crystal; symmetry; system; method; remark; result
TaNb2VO10; Pm; -0.75% biaxial strain in the (001) plane; PET-OMat-S+D3(BJ) (machine-learned potential); -; "strain energy per atom 0.996 meV/atom; mean in-plane normal stress in the tension-positive convention -1.575 GPa"
PdAuAgIn; F-43m; -; PBE; -; "mean density of states in a window of roughly ±0.2 eV centred on E_F 0.307 states/eV per atom; avg. Fermi velocity v_F 12.01 10⁵ m/s"
ZrTi2N3; C2/m; C2/m order; LAK; -; mean density of states in a window of roughly ±0.4 eV centred on E_F 0.412 states/eV per atom
CaTiO3; Imma; -; PBE; doubtful; hole eff. mass (directional harmonic avg.) 1.974 mₑ